First-principles data

Q: What does PBEsol give for monoclinic SrLa2TiO6 (space group C2/m)?
A: The enthalpy of formation is -3.25 eV atom⁻¹.

Q: What does RPA@r2SCAN give for cubic TiAsH (space group F-43m)?
A: The enthalpy of formation is 0.10 eV atom⁻¹.

Task: estimate the PBEsol result for Heusler MgNi2In (space group Fm-3m).
Answer: enthalpy of formation -0.20 eV atom⁻¹

Task: estimate the HSE06 result for cubic ScFe4Au (space group F-43m).
Answer: enthalpy of formation -0.14 eV atom⁻¹

Experimentally, AlN (wurtzite, P63mc) has a formation enthalpy of -318.4 kJ/mol (300 K).
Task: estimate the LAK result for rhombohedral aluminum nitride (space group R3m) (remark: doubtful: it includes the strain energy of another functional's geometry).
Answer: enthalpy of formation -1.60 eV atom⁻¹

Q: What does PBEsol give for InGaAl2P2Sb2 (space group P2)?
A: The enthalpy of formation is -0.19 eV atom⁻¹.

Task: estimate the RPA@r2SCAN result for cubic InSnAs (space group F-43m).
Answer: enthalpy of formation 0.27 eV atom⁻¹

Q: What does HSE06 give for rhombohedral ZnAl4As4Se (space group R3m)?
A: The enthalpy of formation is -0.67 eV atom⁻¹.

Q: What does LDA give for VFeRhPt (space group Pmmm) (remark: doubtful: it includes the strain energy of another functional's geometry)?
A: The enthalpy of formation is -0.33 eV atom⁻¹.

Task: estimate the PBEsol result for hexagonal TiRh2 (space group P63/mmc).
Answer: enthalpy of formation -0.69 eV atom⁻¹

Task: estimate the HSE06+D3(BJ) result for triclinic ordered AlI0.5Cl0.5Br2 (space group P1).
Answer: enthalpy of formation -1.42 eV atom⁻¹

Task: estimate the r2SCAN result for monoclinic Rb4AuI2Cl (space group P2/m).
Answer: enthalpy of formation -1.53 eV atom⁻¹

Task: estimate the PET-OMat-S+D3(BJ) (machine-learned potential) result for cubic KLi2P (space group Fm-3m).
Answer: enthalpy of formation -0.48 eV atom⁻¹

Task: estimate the AM05 result for monoclinic La2AgIn3 (space group Cm) (remark: doubtful: it includes the strain energy of another functional's geometry).
Answer: enthalpy of formation -0.51 eV atom⁻¹

Q: What does SCAN+rVV10 give for rhombohedral Mg2ScWO6 (space group R3) (remark: doubtful: it includes the strain energy of another functional's geometry)?
A: The enthalpy of formation is -2.95 eV atom⁻¹.

Q: What does PBEsol give for orthorhombic TiTa2C2 (space group Immm)?
A: The enthalpy of formation is -0.72 eV atom⁻¹.